V_O with 2 N substituting for 2 adjacent O, near the amorphous SiO2/amorphous InGaZnO4 interface, 3.3 Å into the amorphous InGaZnO4 from interface 1 / DFT (r2SCAN) (remark: one site in one model; one charge is only metastable; the glass itself may hold the carrier; includes a wider rearrangement of the stack; the same calculation in HSE06 missed its lab check) / thermodynamic transition level ε(+3/+2) relative to the valence band maximum of amorphous InGaZnO4 2.00 eV
O vacancy with added NH near the interface of amorphous Al2O3 on amorphous InGaZnO4, 0.4 Å into the amorphous Al2O3 from interface 2 / hybrid DFT (HSE06) (remark: one site in one model; a metastable level; the passivant doesn't stay bonded at the defect; includes a wider rearrangement of the stack; an unsure charge correction; this method missed its lab check) / thermodynamic transition level ε(+5/+4) relative to the valence band maximum of amorphous InGaZnO4 2.58 eV